Computed values

NbGe$_{2}$ (space group Cccm) was studied in DFT (r2SCAN), where its net spin moment equals 0.0 μB per atom. Within DFT (r2SCAN), AlTi$_{8}$Sn$_{7}$F$_{48}$ (space group P4/mmm) is found to have a net spin moment of 0.0 μB per atom. CsYIr$_{4}$Ge$_{4}$ (space group P4/mmm) was studied in r2SCAN+rVV10, where its net spin moment equals 0.0 μB per atom. Ga2S3 (space group P-4m2) was studied in HSEsol, where its net spin moment equals 0.0 μB per atom. Within r2SCAN+U, Ba$_{2}$Co$_{2}$O$_{5}$ (space group Imma) is found to have a net spin moment of 0.0 μB per atom. Ta$_{2}$Co$_{3}$Rh$_{3}$ (space group Im$\bar{3}$m) was studied in DFT (r2SCAN), where its net spin moment equals 0.4 μB per atom. SrNb$_{2}$Se$_{4}$ (space group Pmmn) was studied in DFT (r2SCAN), where its net spin moment equals 0.0 μB per atom. W$_{3}$N$_{4}$ (space group I$\bar{4}$3d) was studied in hybrid DFT (HSE06), where its net spin moment equals 0.0 μB per atom. Within DFT (r2SCAN), Mg$_{5}$PdCd$_{4}$Si$_{10}$P$_{20}$ (space group I$\bar{4}$) is found to have a net spin moment of 0.0 μB per atom. Within DFT (r2SCAN), BSb (space group P6$_{3}$mc) is found to have a net spin moment of 0.0 μB per atom. CoSeO3·H2O (space group P2_1/c) was studied in r2SCAN+U+rVV10, where its net spin moment equals 0.0 μB per atom. Pr$_{3}$Ag$_{3}$Sb$_{4}$ (space group I$\bar{4}$3d) was studied in r2SCAN+rVV10 (remark: 4f moments left out), where its net spin moment equals 0.0 μB per atom. Within DFT (r2SCAN), CuAlS2 (space group P-4m2) is found to have a net spin moment of 0.0 μB per atom. Within r2SCAN+rVV10, Zr3Ru4Bi (space group R-3m) is found to have a net spin moment of 0.1 μB per atom. Within DFT (PBEsol), Hf (space group I$\bar{4}$3d) is found to have a net spin moment of 0.0 μB per atom. Within r2SCAN+rVV10, Bi$_{2}$O$_{2}$(C$_{4}$O$_{4}$) (space group C2/m) is found to have a net spin moment of 0.0 μB per atom.